At the optB86b-vdW level, Pb2SnSSe2 (P-3m1, trigonal) (+2% biaxial strain in the (10-10) plane, other dimensions held) shows a ΔE vs. the undeformed cell of 8.230 meV/atom and a direction-averaged in-plane stress σip (positive for tension) of 2.328 GPa. According to PET-OMat-S (machine-learned potential), 27R-SiC (+1% uniaxial strain along [0001]) has a ΔE vs. the undeformed cell of 1.672 meV/atom and a uniaxial stress (+ tensile, − compressive) of 5.095 GPa. According to GGA-PBEsol, KTlTeSe4 (Cm, monoclinic) (+1.6% biaxial strain in the (001) plane) has a ΔE vs. the undeformed cell of 1.714 meV/atom and a direction-averaged in-plane stress σip (positive for tension) of 0.576 GPa. At the GGA-PBEsol level, ScAl5N6 (P3m1, trigonal) (-3% biaxial strain in the (0001) plane) shows a ΔE vs. the undeformed cell of 25.91 meV/atom and a direction-averaged in-plane stress σip (positive for tension) of -13.02 GPa. According to GGA-PBEsol, Ta2O5 (Cmmm, orthorhombic) (-1% biaxial strain in the (001) plane) has a ΔE vs. the undeformed cell of 5.678 meV/atom and a direction-averaged in-plane stress σip (positive for tension) of -6.336 GPa. According to r2SCAN meta-GGA, W2AlGaS8 (Cm, monoclinic) (+4.5% shear strain between [010] and [100]) has a ΔE vs. the undeformed cell of 4.575 meV/atom and a σ_shear of 1.676 GPa. According to PET-OMAD-S (machine-learned potential), W2B (I4/mcm, tetragonal) (+1.5% uniaxial strain along [100]) has a ΔE vs. the undeformed cell of 3.361 meV/atom and a uniaxial stress (+ tensile, − compressive) of 5.819 GPa. At the r2SCAN meta-GGA level, InGaN2 (I-42d) (+1% biaxial strain in the (001) plane, other dimensions held) shows a ΔE vs. the undeformed cell of 2.717 meV/atom and a direction-averaged in-plane stress σip (positive for tension) of 3.487 GPa.